{"formula": "Cd2GeSiAs4", "sg": "I-4, no. 82", "xc": "SG4", "average volume per atom [Å^3/atom]": 24.3}
{"formula": "Sn3InN", "sg": "Pm-3m, no. 221", "xc": "mTASK", "N(E) within ~0.2 eV of EF [states/eV per atom]": 0.419}
{"formula": "W3Al", "sg": "Pm-3n, no. 223", "xc": "PBEsol", "N(E) within ~0.2 eV of EF [states/eV per atom]": 0.413, "Hill shear modulus [GPa]": 151.3, "Hill-averaged Young's modulus [GPa]": 382.5, "elastic tensor component C11 [GPa]": 544.2, "elastic tensor component C12 [GPa]": 132.8, "elastic tensor component C44 [GPa]": 123.0}
{"formula": "CdZn3Se3Te", "sg": "Pmm2, no. 25", "xc": "LDA+U", "calculated band gap [eV]": 0.71}
{"formula": "NiAs-type BaO", "case": "(11-20) plane strained biaxially by -3%", "xc": "PBEsol", "lowest zone-centre optic mode frequency (negative when imaginary) [cm⁻¹]": 87.35}
{"formula": "Ta3C2", "sg": "P4/mbm", "xc": "AM05", "average volume per atom [Å^3/atom]": 11.8}
{"formula": "MgZn4O5", "sg": "R-3m, no. 166", "xc": "SevenNet-0 (machine-learned potential)", "elastic tensor component C44 [GPa]": 43.38, "Poisson's ratio (Voigt–Reuss–Hill average)": 0.362, "vL (polycrystal) [km s⁻¹]": 6.313, "polycrystalline transverse sound velocity [km s⁻¹]": 2.937, "Debye characteristic temperature from elastic data [K]": 455.9}
{"formula": "Pd2Te2SeS", "sg": "Pm, no. 6", "xc": "LDA", "N(E) within ~0.2 eV of EF [states/eV per atom]": 0.456}